Calculated properties

According to HSE06, MnAlSi in P4/nmm has a smallest HSE06 direct gap between the first and second conduction bands near the band edge (up to 5 eV) of 0.64 eV. At the HSE06 level, BeAl2SiO6 in P21/c shows a calculated Eg^dir of 6.95 eV. At the Boltzmann transport at a constant relaxation time (r2SCAN's bands fitted to HSE06's, with spin-orbit coupling) level, Li3Hf5Co3Ni2Ge5 in C2 (temperature: 600, bands: hse06, doping: 21) shows a thermoelectric power for 10²¹ holes/cm³ at 600 K assuming a constant relaxation time of 200 uV/K, an inertial (conductivity) effective mass at 10²¹ holes/cm³ and 600 K of 2.15 m_0, a Nv*K* at 600 K for a hole density of 10²¹ cm⁻³ of 3.3, a power factor S²σ at optimal hole doping at 600 K for a relaxation time of 10 fs of 52.3 μW/(cm K²), a maximum p-type power factor along the best axis at 600 K (τ = 10 fs) of 61.8 μW/(cm K²) and a peak σS² along the most favourable axis relative to σS² along the least favourable axis at equal p-type doping (600 K) of 1.3. At the r2SCAN level, GaGe2Si4As in C2/m shows a magnetic moment per atom of 0.00 μ_B/atom. At the r2SCAN+rVV10 level, Zr2TiS3Cl3 in P2/c shows a ΔHf of -1.94 eV/atom. According to r2SCAN, Lu2Be2CoAlO8 in P21/c has a magnetic moment per atom of 0.00 μ_B/atom. According to r2SCAN, FeAl3N4 in P-43m (temperature: 300) (remark: without scattering by spins) has a largest principal value of the r2SCAN BTE lattice thermal conductivity tensor at 300 K of 136.55 W/mK, a lattice contribution to the thermal conductivity at 300 K (directional average, single isotope per element, r2SCAN + BTE) of 138.96 W/mK, a lattice contribution to the thermal conductivity along a at 300 K (Boltzmann transport, r2SCAN functional) of 136.55 W/mK, a r2SCAN lattice thermal conductivity κL in the b direction at 300 K from the phonon Boltzmann equation of 136.55 W/mK and a c-axis κ_lat at 300 K from first-principles Boltzmann transport (r²SCAN) of 136.55 W/mK. At the r2SCAN level, VRuIr6 in Immm shows an average volume per atom of 13.9 Å3/atom. At the r2SCAN+rVV10 level, Rb2PdSnTe4 in I4/mcm (temperature: 300) shows a largest principal value of the r2SCAN BTE lattice thermal conductivity tensor at 300 K of 1.43 W/mK, a lattice contribution to the thermal conductivity at 300 K (directional average, single isotope per element, r2SCAN + BTE) of 0.87 W/mK, a Γ_4ph/Γ_total of heat-carrying phonons at 300 K (r2SCAN, BTE) of 8.5 %, a phonon mean free path at which the normalized cumulative κL reaches 0.5 (BTE with r2SCAN, T = 300 K) of 14.2 nm, a lattice contribution to the thermal conductivity along a at 300 K (Boltzmann transport, r2SCAN functional) of 0.58 W/mK and a r2SCAN lattice thermal conductivity κL in the b direction at 300 K from the phonon Boltzmann equation of 0.58 W/mK. According to HSE06, WBe2C2 in P63/mmc (no spin) has an average volume per atom of 8.0 Å3/atom. At the r2SCAN+rVV10 level, Li3SbSe3 in Pna21 shows a shear modulus of elasticity of 14 GPa and a modulus of elasticity of 35 GPa. According to r2SCAN, CsAu3In6 in R-3m has a ΔHf of -0.29 eV/atom. According to PBEsol, Cs6ZnTl6Ge6 in R-3 has a density of 5.84 g/cc and an energy above the convex hull of competing phases of 26 meV per atom. At the r2SCAN level, VOs7 in P-6m2 shows a density of 20.50 g/cc, a cohesive energy Ec of 7.70 eV/atom and a total DOS at the Fermi energy of 0.69 per eV per atom. At the r2SCAN level, YSiS in P3m1 (wavelength: 633, thickness: 10) shows a reflectivity difference ΔR between polarisations at λ = 633 nm of 11 points and an a* minus b* in the CIE L*a*b* colour space of 40. According to Meep, on r2SCAN with the gap of HSE06, DySb2AsSe5S in P21/m has a 365 nm extinction ratio as a wire-grid polarizer of 54.2 dB and a wire grid polarizer transmission (365 nm) of 59 %.